First-principles data

At the ωB97M-V/C-PCM//B3LYP-D4 level, the aqueous cleavage of the Si-C bond of Si(OSiH3)(OH)2-CH3 (a cluster model of a low-k organosilicate) by water (helped by NH3) (3 further explicit waters, etchant at 1 mol/L, associative path) (remark: this method missed its lab check; the change with temperature is unreliable) shows a log10 of the Eyring rate per bond in s⁻¹ (80 °C, 1 mol/L of etchant) of -11.9.
According to PBE0-D3(BJ)/SMD//B3LYP-D4, the aqueous-phase reaction of NH<sub>3</sub> with Si(SiH<sub>3</sub>)<sub>2</sub>(OH)-SiH<sub>3</sub> (Si cluster model) that breaks the Si-Si bond (microsolvated by 3 extra waters, 1 mol/L etchant, associative route) (remark: this method missed its lab check; the change with temperature is unreliable; rough, as its top isn't a saddle) has a log10 of the Eyring rate per bond in s⁻¹ (80 °C, 1 mol/L of etchant) of -6.1.
According to ωB97M-V/C-PCM//B3LYP-D4, the aqueous oxidation of the Si-Sn bond of SiH3-SnH3 (a cluster model of SiGeSn) by peracetic acid (3 further explicit waters, etchant at 1 mol/L, multistep oxidation) (remark: this method missed its lab check; the change with temperature is unreliable) has a log10 of the Eyring rate per bond in s⁻¹ (80 °C, 1 mol/L of etchant) of -4.8.
At the LC-ωPBE-D3(BJ)/SMD//B3LYP-D4 level, the aqueous Si(CH<sub>3</sub>)(OH)<sub>2</sub>-NHSiH<sub>3</sub> + H<sub>2</sub>F<sub>3</sub>⁻ reaction (Si–N cleavage, SiCN cluster model) (microsolvated by 3 extra waters, 1 mol/L etchant, associative route) (remark: this method missed its lab check; the change with temperature is unreliable; ωB97M-V's Si-N barriers are far below those from measured etch rates) shows a log10 of the Eyring rate per bond in s⁻¹ (80 °C, 1 mol/L of etchant) of 2.5.
At the r2SCAN-D4/SMD//B3LYP-D4 level, the aqueous cleavage of the Si-Si bond of SiH(OSiH3)(SiH3)-SiH3 (a cluster model of silicon's native oxide) by F⁻ with NH4⁺ (3 additional explicit water molecules, 1 M preassociated etchant, associative pathway) (remark: this method missed its lab check; the change with temperature is unreliable) shows a log10 of the Eyring rate per bond in s⁻¹ (80 °C, 1 mol/L of preassociated etchant) of -0.5.
At the r2SCAN-D4/SMD//B3LYP-D4 level, the aqueous cleavage of the Ti-N bond of TiF3-NH2 (a cluster model of the oxidised surface of a nitride of Ti) by OH⁻ (3 further explicit waters, etchant at 1 mol/L, hydrolysis) (remark: this method missed its lab check; the change with temperature is unreliable; the metal has fewer neighbors than in many solids, so may react far more easily than its film; the metal may hold too few waters; ωB97M-V's barriers on metals are below measured ones) shows a log10 of the Eyring rate per bond in s⁻¹ (80 °C, 1 mol/L of etchant) of 8.6.
At the LC-ωPBE-D3(BJ)/SMD//B3LYP-D4 level, Mo–O bond cleavage in MoO<sub>2</sub>(OH)-OMoO<sub>2</sub>OH (a cluster model of MoO<sub>3</sub>) by H<sub>3</sub>PO<sub>4</sub> in aqueous solution (3 added explicit waters, c(etchant) = 1 mol/L, via initial addition of the new group to the metal) (remark: this method missed its lab check; the change with temperature is unreliable; the metal has fewer neighbors than in many solids, so may react far more easily than its film; the metal may hold too few waters; ωB97M-V's barriers on metals are below measured ones; forms with a further bridge, which can be much lower, were left out) shows a log10 of the Eyring rate per bond in s⁻¹ (160 °C, 1 mol/L of etchant) of 7.1.
According to PBE0-D3(BJ)/SMD//B3LYP-D4, the aqueous cleavage of the Ge-Si bond of GeH2(SiH3)-SiH3 (a cluster model of SiGe) by HF2⁻ (1 further explicit water, etchant at 1 mol/L, direct path with no adduct) (remark: this method missed its lab check; the change with temperature is unreliable; with so few waters the barrier may be far off; ωB97M-V's barriers for Ge and SiGe are far above those from measured etch rates) has a log10 of the Eyring rate per bond in s⁻¹ (80 °C, 1 mol/L of etchant) of -12.3.
At the LC-ωPBE-D3(BJ)/SMD//B3LYP-D4 level, Al–N bond cleavage in Al(NH<sub>2</sub>)<sub>2</sub>(NH<sub>3</sub>)-NHAl(NH<sub>2</sub>)<sub>2</sub>(NH<sub>3</sub>) (a cluster model of AlN) by H<sub>3</sub>PO<sub>4</sub> in aqueous solution (3 added explicit waters, c(etchant) = 1 mol/L, via initial addition of the new group to the metal) (remark: this method missed its lab check; the change with temperature is unreliable; the metal has fewer neighbors than in many solids, so may react far more easily than its film; the metal may hold too few waters; ωB97M-V's barriers on metals are below measured ones; forms with a further bridge, which can be much lower, were left out) shows a log10 of the Eyring rate per bond in s⁻¹ (80 °C, 1 mol/L of etchant) of 3.7 and a log10 of the Eyring rate per bond in s⁻¹ (160 °C, 1 mol/L of etchant) of 5.6.
At the ωB97M-V/C-PCM//B3LYP-D4 level, the oxidative attack of aqueous H<sub>2</sub>O<sub>2</sub>, together with HF, on the Si–Ge bond of the SiGe model cluster Si(GeH<sub>3</sub>)<sub>3</sub>-GeH<sub>3</sub> (one-step oxidation mechanism, with 3 additional explicit waters, etchant as a preformed complex at 1 M) (remark: this method missed its lab check; the change with temperature is unreliable; ωB97M-V's barriers for Ge and SiGe are far above those from measured etch rates) shows a log10 of the Eyring rate per bond in s⁻¹ (80 °C, 1 mol/L of preassociated etchant) of -11.8.
According to LC-ωPBE-D3(BJ)/SMD//B3LYP-D4, Si–Si bond breaking in SiH<sub>3</sub>–SiH<sub>3</sub> by the F⁻ ion in aqueous medium, a molecular cluster model of silicon (1 extra explicit H2O, etchant concentration 1 mol/L, stepwise via adduct) (remark: this method missed its lab check; the change with temperature is unreliable; rough, as its top isn't a saddle; with so few waters the barrier may be far off) has a log10 of the Eyring rate per bond in s⁻¹ (80 °C, 1 mol/L of etchant) of 1.3.
According to ωB97M-V/C-PCM//B3LYP-D4, the hydrolysis of the Ge-Ge bond in Ge(GeH<sub>3</sub>)(OH)<sub>2</sub>-GeH<sub>3</sub> (a cluster model of germanium) in aqueous solution (4 additional explicit water molecules, pure water, associative mechanism) (remark: this method missed its lab check; the change with temperature is unreliable; ωB97M-V's barriers for Ge and SiGe are far above those from measured etch rates) has a log10 of the Eyring rate per bond in s⁻¹ (80 °C, in pure water) of -10.2 and a log10 of the Eyring rate per bond in s⁻¹ (160 °C, in pure water) of -7.9.
According to PBE0-D3(BJ)/SMD//B3LYP-D4, the OH⁻/N(CH<sub>3</sub>)<sub>4</sub>⁺-driven aqueous cleavage of the Si-N bond in the SiO_xN_y model cluster Si(OSiH<sub>3</sub>)<sub>2</sub>(NH<sub>2</sub>)-NHSiH<sub>3</sub> (3 additional explicit water molecules, 1 M preassociated etchant, associative pathway) (remark: this method missed its lab check; the change with temperature is unreliable; probably overstates the barrier, as another protonated group would leave first; ωB97M-V's Si-N barriers are far below those from measured etch rates) has a log10 of the Eyring rate per bond in s⁻¹ (80 °C, 1 mol/L of preassociated etchant) of 4.2.
According to LC-ωPBE-D3(BJ)/SMD//B3LYP-D4, neutral Ti–O bond hydrolysis in Ti(OH)<sub>3</sub>–OTi(OH)<sub>3</sub> (TiO<sub>2</sub> cluster model) in water (etchant at 1 mol/L, no additional explicit waters, hydrolysis path) (remark: this method missed its lab check; the change with temperature is unreliable; the metal has fewer neighbors than in many solids, so may react far more easily than its film; the metal may hold too few waters; ωB97M-V's barriers on metals are below measured ones; forms with a further bridge, which can be much lower, were left out) has a log10 of the Eyring rate per bond in s⁻¹ (80 °C, in pure water) of 4.8 and a log10 of the Eyring rate per bond in s⁻¹ (160 °C, in pure water) of 5.4.
At the PBE0-D3(BJ)/SMD//B3LYP-D4 level, Mo–O bond cleavage in MoO<sub>2</sub>(OH)-OMoO<sub>2</sub>OH (a cluster model of MoO<sub>3</sub>) by HF in aqueous solution (2 added explicit waters, c(etchant) = 1 mol/L, via initial addition of the new group to the metal) (remark: this method missed its lab check; the change with temperature is unreliable; the metal has fewer neighbors than in many solids, so may react far more easily than its film; the metal may hold too few waters; ωB97M-V's barriers on metals are below measured ones; forms with a further bridge, which can be much lower, were left out) shows a log10 of the Eyring rate per bond in s⁻¹ (80 °C, 1 mol/L of etchant) of 6.0.
According to r2SCAN-D4/SMD//B3LYP-D4, the Ge-Ge bond oxidation of GeH(GeH<sub>3</sub>)<sub>2</sub>-GeH<sub>3</sub> (germanium cluster model) by H<sub>2</sub>O<sub>2</sub> with NH<sub>3</sub> in aqueous solution (one-step oxidation mechanism, with 3 additional explicit waters, etchant as a preformed complex at 1 M) (remark: this method missed its lab check; the change with temperature is unreliable; ωB97M-V's barriers for Ge and SiGe are far above those from measured etch rates) has a log10 of the Eyring rate per bond in s⁻¹ (80 °C, 1 mol/L of preassociated etchant) of -3.8.
According to PBE0-D3(BJ)/SMD//B3LYP-D4, OH⁻ cleavage of Si-C in Si(OH)<sub>3</sub>-CH<sub>2</sub>F(aq), a cluster model of a low-κ film as made or after plasma (microsolvated by 3 extra waters, 1 mol/L etchant, associative route) (remark: this method missed its lab check; the change with temperature is unreliable) has a log10 of the Eyring rate per bond in s⁻¹ (80 °C, 1 mol/L of etchant) of -3.7.
According to LC-ωPBE-D3(BJ)/SMD//B3LYP-D4, the aqueous SiH<sub>2</sub>(GeH<sub>3</sub>)-GeH<sub>3</sub> + HF<sub>2</sub>⁻ reaction (Si–Ge cleavage, SiGe cluster model) (1 extra explicit H2O, etchant concentration 1 mol/L, stepwise via adduct) (remark: this method missed its lab check; the change with temperature is unreliable; a lower path may exist; with so few waters the barrier may be far off; ωB97M-V's barriers for Ge and SiGe are far above those from measured etch rates) has a log10 of the Eyring rate per bond in s⁻¹ (80 °C, 1 mol/L of etchant) of -4.9.
According to LC-ωPBE-D3(BJ)/SMD//B3LYP-D4, the aqueous cleavage of the Si-C bond of Si(OH)3-CH3 (a cluster model of a low-k organosilicate) by HF2⁻ (4 further explicit waters, etchant at 1 mol/L, associative path) (remark: this method missed its lab check; the change with temperature is unreliable) has a log10 of the Eyring rate per bond in s⁻¹ (80 °C, 1 mol/L of etchant) of -12.9.
According to PBE0-D3(BJ)/SMD//B3LYP-D4, Si nitride Si-N bond cleavage by H<sub>2</sub>PO<sub>4</sub>⁻ (Si(NHSiH<sub>3</sub>)<sub>2</sub>(NH<sub>2</sub>)-NHSiH<sub>3</sub> cluster, aqueous phase) (microsolvated by 3 extra waters, 1 mol/L etchant, associative route) (remark: this method missed its lab check; the change with temperature is unreliable; ωB97M-V's Si-N barriers are far below those from measured etch rates) has a log10 of the Eyring rate per bond in s⁻¹ (80 °C, 1 mol/L of etchant) of 5.8 and a log10 of the Eyring rate per bond in s⁻¹ (160 °C, 1 mol/L of etchant) of 5.1.
According to ωB97M-V/C-PCM//B3LYP-D4, aqueous-phase rupture of the Si-H bond of the Si model SiH<sub>2</sub>(SiH<sub>3</sub>)-H by F⁻ accompanied by NH<sub>4</sub>⁺ (3 additional explicit water molecules, 1 M preassociated etchant, associative pathway) (remark: this method missed its lab check; the change with temperature is unreliable) has a log10 of the Eyring rate per bond in s⁻¹ (80 °C, 1 mol/L of preassociated etchant) of -1.7.
According to LC-ωPBE-D3(BJ)/SMD//B3LYP-D4, the aqueous Ti(OH)<sub>3</sub>-OTi(OH)<sub>3</sub> + OH⁻ reaction (Ti–O cleavage, TiO<sub>2</sub> cluster model) (etchant at 1 mol/L, no additional explicit waters, hydrolysis path) (remark: this method missed its lab check; the change with temperature is unreliable; the metal has fewer neighbors than in many solids, so may react far more easily than its film; the metal may hold too few waters; with so few waters the barrier may be far off; ωB97M-V's barriers on metals are below measured ones; forms with a further bridge, which can be much lower, were left out) has a log10 of the Eyring rate per bond in s⁻¹ (80 °C, 1 mol/L of etchant) of 8.0.
According to PBE0-D3(BJ)/SMD//B3LYP-D4, the aqueous cleavage of the Si-Si bond of Si(SiH3)(OH)2-SiH3 (a cluster model of silicon) by HF2⁻ (no further explicit waters, etchant at 1 mol/L, associative path) (remark: this method missed its lab check; the change with temperature is unreliable; with so few waters the barrier may be far off) has a log10 of the Eyring rate per bond in s⁻¹ (80 °C, 1 mol/L of etchant) of 6.1.
According to ωB97M-V/C-PCM//B3LYP-D4, the reaction Si(C<sub>2</sub>H<sub>5</sub>)(CH<sub>3</sub>)<sub>2</sub>-OSiH<sub>3</sub> + OH⁻ (aqueous Si–O cleavage, cluster model for silylated oxides or low-k films) (microsolvated by 3 extra waters, 1 mol/L etchant, associative route) (remark: this method missed its lab check; the change with temperature is unreliable) has a log10 of the Eyring rate per bond in s⁻¹ (80 °C, 1 mol/L of etchant) of 1.1.